* AlN, Ca substituting for Al neighboring S substituting for N, defect charge of 0: r2SCAN (remark: such values missed their lab check, which had only other elements) initial-state E$_B$(defective) − E$_B$(pristine) for Al 2p, averaged over 3 atoms 2.8 Å from the defect center 0.35 eV, initial-state E$_B$(defective) − E$_B$(pristine) for Al 2p, averaged over 3 atoms 3.8 Å from the defect center -0.16 eV, Al 2p initial-state CLS (binding-energy scale, perfect-crystal reference) of one atom at a distance of 4.2 Å from the defect centre 0.43 eV